amorphous-phase As2Se3, reaction As-Se + H2 → As-H + H-Se of one molecule with one As-Se bond, one bond chosen as representative, 2.45 Å long, coordination 3 Se at the attacked As and 2 As at the leaving Se, angle at that Se 85° by r²SCAN+rVV10 (remark: this method missed its lab check on reaction energies; a learned potential made the glass) -> reaction energy relative to the gas-phase molecule and the pristine glass (negative = exothermic) 0.45 eV
OsAl in Pm-3m, free-standing 1.91 nm thick (110) film, 9 atomic layers, 300 K, current along [001] by PBEsol + non-self-consistent spin-orbit coupling on rescaled r²SCAN geometries (remark: not checked against measurements) -> ballistic conductance per unit width 25.0 G₀/nm, ballistic conductance per unit cross-sectional area 1.02 ×10¹⁵ S/m², ballistic conductance per area normalized to the bulk value 0.840, conductivity ratio σ/σ_bulk assuming equal, constant relaxation times 0.627
Nb in Im-3m, Rh diffusing by the vacancy mechanism, on the Nb sublattice, in a pair with one Nb vacancy by r²SCAN (remark: not checked against measurements) -> migration barrier in all three dimensions 1.64 eV, highest saddle-point energy for solute jumps, relative to the most stable solute–vacancy pair 1.64 eV, vacancy–solute binding energy, positive for attraction 0.26 eV
the gas-phase dissociative electron attachment e⁻ + Hf(vinyl)(NMe2)3 → Hf(vinyl)(NMe2)2⁻ + NMe2 by B2GP-PLYP-D3(BJ)//ωB97X-D3(BJ) (remark: not checked against measurements) -> thermochemical threshold Eth(0 K) 4.10 eV
bare GaN(10-10) surface, surface Ga atom (bonded to 3 N, and to Ru of the adsorbate; 0.3 Å above the adsorbate-free surface's top heavy atom) beside intact adsorbed RuCp2, coverage 1.01 × 10¹⁴ cm⁻² by r²SCAN ΔSCF on r²SCAN+rVV10 geometries (remark: its lab check passed, but had no case like this; partly dissociated, with a bond stretched by over 18%) -> Ga 2p3/2 relative binding energy (substrate line set to zero) -0.27 eV, initial-state term of ΔEB(Ga 2p3/2) relative to the substrate line -0.07 eV, final-state (screening) contribution to the Ga 2p3/2 binding energy shift from the substrate line -0.20 eV
bare GaAs(110), etch step *GaF + HF(g) → *GaF-F + H (on 1 As) (HF splitting its H-F bond; once the site has reacted with 1 HF), 1.35 nm² cell by r²SCAN+rVV10 (remark: not checked against measurements) -> ΔE_ads prior to reaction (< 0 when bound) -0.97 eV
pristine α-Al2O3(0001), surface Al atom (bonded to 3 O, and to C of the adsorbate; 0.4 Å above the adsorbate-free surface's top heavy atom) beside intact adsorbed AlMeCl2, coverage 0.73 × 10¹⁴ cm⁻² by r²SCAN ΔSCF on r²SCAN+rVV10 geometries (remark: its lab check passed, but had no case like this; its calibration, in a metal, may not carry over) -> binding energy Eb of the aluminum 2p3/2 level with respect to the vacuum level of the surface without adsorbates (calibrated to one measured line) 79.06 eV
zinc-blende ZnS in F-43m, W in an interstitial position (W_i) by DD-RSH-CAM (remark: a lower state may be missing; spin-orbit coupling matters here, and is left out; less sure for a partly filled d or f shell; this method missed its lab check) -> (3+/2+) defect level above the top of the valence band 1.51 eV, (3+/2+) defect level below the bottom of the conduction band 2.58 eV, (2+/+) defect level above the top of the valence band 2.38 eV, (2+/+) defect level below the bottom of the conduction band 1.71 eV, (+/0) defect level above the top of the valence band 3.25 eV, (+/0) defect level below the bottom of the conduction band 0.85 eV